- RuBaSbO6 (space group P312), temperature: 300 K: r²SCAN median velocity of phonons carrying heat along the best-conducting direction 2.0 km/s, τ_median of heat carriers along the axis of largest κ 10 ps
- K2PbO3 (potassium plumbate) (space group Cmc21), temperature: 300 K: r²SCAN median velocity of phonons carrying heat along the best-conducting direction 2.0 km/s, τ_median of heat carriers along the axis of largest κ 3.3 ps
- Na2Pd3O4 (space group Immm), at 600 K: r²SCAN median speed of the phonons responsible for heat conduction along the hardest heat-flow direction 1.9 km/s, median phonon lifetime (heat-carrying modes, minimum-κ direction) 8.0 ps
- CrCuSrS3 (space group P21/m), temperature: 300 K: r²SCAN median velocity of phonons carrying heat along the best-conducting direction 2.0 km/s, τ_median of heat carriers along the axis of largest κ 7.6 ps
- Hf2TeS6 (space group C2/m), temperature: 300 K: r2SCAN+rVV10 median speed of the phonons responsible for heat conduction along the hardest heat-flow direction 1.7 km/s, median phonon lifetime (heat-carrying modes, minimum-κ direction) 38 ps
- LiYW2O8 (lithium yttrium tungstate) (space group P2/c), temperature: 300 K: r²SCAN median speed of the phonons responsible for heat conduction along the hardest heat-flow direction 1.3 km/s, median phonon lifetime (heat-carrying modes, minimum-κ direction) 3.2 ps
- In4MnZnS8 (space group Cm), temperature: 600 K: r2SCAN+rVV10 median speed of the phonons responsible for heat conduction along the hardest heat-flow direction 1.6 km/s, median phonon lifetime (heat-carrying modes, minimum-κ direction) 37 ps
- BaBiO4B (space group Pnma), temperature: 600 K: r²SCAN median speed of the phonons responsible for heat conduction along the hardest heat-flow direction 1.4 km/s, median phonon lifetime (heat-carrying modes, minimum-κ direction) 8.8 ps
- CaMnSbO6 (space group P-31c), at 600 K: r2SCAN+U median speed of the phonons responsible for heat conduction along the hardest heat-flow direction 1.9 km/s, median phonon lifetime (heat-carrying modes, minimum-κ direction) 4.6 ps
- Fe2Sr2OSe2F2 (space group I4/mmm), temperature: 300 K: r²SCAN median velocity of phonons carrying heat along the best-conducting direction 1.8 km/s, τ_median of heat carriers along the axis of largest κ 4.6 ps
- GeSbS (space group Pnna), temperature: 600 K: r2SCAN+rVV10 median speed of the phonons responsible for heat conduction along the hardest heat-flow direction 1.0 km/s, median phonon lifetime (heat-carrying modes, minimum-κ direction) 51 ps
- 1T-platinum diselenide (space group P-3m1), temperature: 300 K: r2SCAN+rVV10 median speed of the phonons responsible for heat conduction along the hardest heat-flow direction 0.68 km/s, median phonon lifetime (heat-carrying modes, minimum-κ direction) 41 ps
- AlTa3C2 MAX phase, temperature: 300 K: r²SCAN median velocity of phonons carrying heat along the best-conducting direction 1.7 km/s, τ_median of heat carriers along the axis of largest κ 47 ps
- CsTlY2S4 (space group P-6m2), at 300 K: r2SCAN+rVV10 median velocity of phonons carrying heat along the best-conducting direction 1.7 km/s, τ_median of heat carriers along the axis of largest κ 4.8 ps
- AlSiAsSe (space group P3m1), at 300 K: r2SCAN+rVV10 median speed of the phonons responsible for heat conduction along the hardest heat-flow direction 1.3 km/s, median phonon lifetime (heat-carrying modes, minimum-κ direction) 77 ps
- PdSeO4 (palladium selenate) (space group C2/c), temperature: 600 K: r²SCAN median velocity of phonons carrying heat along the best-conducting direction 2.4 km/s, τ_median of heat carriers along the axis of largest κ 5.1 ps
- Gd5As2O10I (space group C2/m), at 300 K: r²SCAN median velocity of phonons carrying heat along the best-conducting direction 1.9 km/s, τ_median of heat carriers along the axis of largest κ 4.9 ps
- W3MoTe6Se2 (space group P-6m2), at 300 K: r2SCAN+rVV10 median velocity of phonons carrying heat along the best-conducting direction 1.9 km/s, τ_median of heat carriers along the axis of largest κ 47 ps
- SrIn2O4 (space group Pnma), at 300 K: r²SCAN median speed of the phonons responsible for heat conduction along the hardest heat-flow direction 2.3 km/s, median phonon lifetime (heat-carrying modes, minimum-κ direction) 14 ps
- SrGa2Se4 (strontium selenogallate) (space group Cccm), temperature: 300 K: r2SCAN+rVV10 median speed of the phonons responsible for heat conduction along the hardest heat-flow direction 1.4 km/s, median phonon lifetime (heat-carrying modes, minimum-κ direction) 16 ps
- InMnCa2O5 (space group P21), temperature: 300 K: r2SCAN+U median velocity of phonons carrying heat along the best-conducting direction 2.2 km/s, τ_median of heat carriers along the axis of largest κ 1.6 ps
- Cr3RbS3 (space group P63/m), temperature: 300 K: r²SCAN median speed of the phonons responsible for heat conduction along the hardest heat-flow direction 1.3 km/s, median phonon lifetime (heat-carrying modes, minimum-κ direction) 15 ps
- TlCuZrS3 (space group Cmcm), at 300 K: r²SCAN median velocity of phonons carrying heat along the best-conducting direction 2.8 km/s, τ_median of heat carriers along the axis of largest κ 2.1 ps
- KCuO2 (potassium cuprate(III)) (space group Cmcm), temperature: 600 K: r²SCAN median velocity of phonons carrying heat along the best-conducting direction 3.9 km/s, τ_median of heat carriers along the axis of largest κ 0.62 ps